Calculated properties

1. CsSrI3 (Cm): WC (remark: doubtful) direction-averaged hole mass mh (harmonic mean) 1.333 m_0